the gas-phase reaction of MoO2I2 with HN(CH3)2 giving MoO2(N(CH3)2)I and HI was studied in transition-state theory with Eckart tunneling on CCSD(T)//ωB97X-D3(BJ) (remark: the same calculation in ωB97M-V missed its lab check on rates; its basis overbinds saddles with such heavy atoms, so the barrier is probably too low), where its log10 of the high-pressure-limit rate constant (cm³ molecule⁻¹ s⁻¹) at 100 °C equals -18.9, its log10 of the high-pressure-limit rate constant (cm³ molecule⁻¹ s⁻¹) at 200 °C equals -18.0, its log10 of the high-pressure-limit rate constant (cm³ molecule⁻¹ s⁻¹) at 300 °C equals -17.3 and its log10 of the high-pressure-limit rate constant (cm³ molecule⁻¹ s⁻¹) at 400 °C equals -16.8. Within transition-state theory with Eckart tunneling on PBE0-D3(BJ)//ωB97X-D3(BJ), the gas-phase ligand exchange GaF3 + Si(CH3)3(N(CH3)2) → Ga(N(CH3)2)F2 + SiF(CH3)3 (remark: not checked against measurements; overstated, as the saddle lies below the reactants) is found to have a log10 of the high-pressure-limit rate constant (cm³ molecule⁻¹ s⁻¹) at 100 °C of -9.6, a log10 of the high-pressure-limit rate constant (cm³ molecule⁻¹ s⁻¹) at 200 °C of -9.7, a log10 of the high-pressure-limit rate constant (cm³ molecule⁻¹ s⁻¹) at 300 °C of -10.5 and a log10 of the high-pressure-limit rate constant (cm³ molecule⁻¹ s⁻¹) at 400 °C of -11.3. the gas-phase ligand exchange Ir(acac)3 + AlH3 → IrH(acac)2 + AlH2(acac) (acac: acetylacetonate) was studied in transition-state theory with Eckart tunneling on r2SCAN-D4//ωB97X-D3(BJ) (remark: not checked against measurements; in ωB97M-V at 300 °C it's limited by collisions, so only an upper bound; part of the path wasn't followed, so the barrier may be higher; a far lower saddle may exist; overstated, as the saddle lies below the reactants), where its log10 of the high-pressure-limit rate constant (cm³ molecule⁻¹ s⁻¹) at 100 °C equals -9.4, its log10 of the high-pressure-limit rate constant (cm³ molecule⁻¹ s⁻¹) at 200 °C equals -9.4, its log10 of the high-pressure-limit rate constant (cm³ molecule⁻¹ s⁻¹) at 300 °C equals -9.5 and its log10 of the high-pressure-limit rate constant (cm³ molecule⁻¹ s⁻¹) at 400 °C equals -9.9. Within transition-state theory with Eckart tunneling on PBE0-D3(BJ)//ωB97X-D3(BJ), the reaction of Al(CH3O)(CH3)2 with CH3OH to form Al(CH3O)2(CH3) and CH4 in the gas phase (remark: the same calculation in ωB97M-V missed its lab check on rates; overstated, as the saddle lies below the reactants) is found to have a log10 of the high-pressure-limit rate constant (cm³ molecule⁻¹ s⁻¹) at 100 °C of -11.9, a log10 of the high-pressure-limit rate constant (cm³ molecule⁻¹ s⁻¹) at 200 °C of -12.5, a log10 of the high-pressure-limit rate constant (cm³ molecule⁻¹ s⁻¹) at 300 °C of -12.8 and a log10 of the high-pressure-limit rate constant (cm³ molecule⁻¹ s⁻¹) at 400 °C of -13.0. the gas-phase silylation NiCl2 + SiH2Cl2 → Ni(SiHCl2)Cl + HCl was studied in transition-state theory with Eckart tunneling on ωB97M-V//ωB97X-D3(BJ) (ωB97X-V for some structures) (remark: not checked against measurements; needs a change of spin, so may be far slower; another path, which needs no crossing of spins, may set the rate), where its log10 k (k in cm³ molecule⁻¹ s⁻¹, 100 °C, singlet path, high-pressure limit) equals -25.0, its log10 k (k in cm³ molecule⁻¹ s⁻¹, 200 °C, singlet path, high-pressure limit) equals -22.5, its log10 k (k in cm³ molecule⁻¹ s⁻¹, 300 °C, singlet path, high-pressure limit) equals -20.9 and its log10 k (k in cm³ molecule⁻¹ s⁻¹, 400 °C, singlet path, high-pressure limit) equals -19.7. Within transition-state theory with Eckart tunneling on CCSD(T)//ωB97X-D3(BJ), the silylation channel of the gas-phase GeH4 + Si2Cl6 reaction leading to GeH3SiCl3 + SiHCl3 (remark: not checked against measurements; its basis overbinds saddles with such heavy atoms, so the barrier is probably too low) is found to have a log10 of the high-pressure-limit rate constant (cm³ molecule⁻¹ s⁻¹) at 100 °C of -53.7, a log10 of the high-pressure-limit rate constant (cm³ molecule⁻¹ s⁻¹) at 200 °C of -45.1, a log10 of the high-pressure-limit rate constant (cm³ molecule⁻¹ s⁻¹) at 300 °C of -39.5 and a log10 of the high-pressure-limit rate constant (cm³ molecule⁻¹ s⁻¹) at 400 °C of -35.5. the gas-phase abstraction Mo((CH3)3CN)2Cl2 + CH3 → Mo(CH3C(CH2)(CH3)N)((CH3)3CN)Cl2 + CH4 was studied in transition-state theory with Eckart tunneling on r2SCAN-D4//ωB97X-D3(BJ) (remark: not checked against measurements), where its log10 of the high-pressure-limit rate constant (cm³ molecule⁻¹ s⁻¹) at 100 °C equals -17.6, its log10 of the high-pressure-limit rate constant (cm³ molecule⁻¹ s⁻¹) at 200 °C equals -16.8, its log10 of the high-pressure-limit rate constant (cm³ molecule⁻¹ s⁻¹) at 300 °C equals -16.2 and its log10 of the high-pressure-limit rate constant (cm³ molecule⁻¹ s⁻¹) at 400 °C equals -15.7. Within transition-state theory with Eckart tunneling on r2SCAN-D4//ωB97X-D3(BJ) (ωB97X-V for some structures), ligand exchange between WBr5 and SiH3N(CH3)2 to give W(N(CH3)2)Br4 and SiH3Br in the gas phase (remark: not checked against measurements; overstated, as the saddle lies below the reactants; strong spin-orbit coupling is left out) is found to have a log10 of the high-pressure-limit rate constant (cm³ molecule⁻¹ s⁻¹) at 100 °C of -19.2, a log10 of the high-pressure-limit rate constant (cm³ molecule⁻¹ s⁻¹) at 200 °C of -18.7, a log10 of the high-pressure-limit rate constant (cm³ molecule⁻¹ s⁻¹) at 300 °C of -18.3 and a log10 of the high-pressure-limit rate constant (cm³ molecule⁻¹ s⁻¹) at 400 °C of -18.1.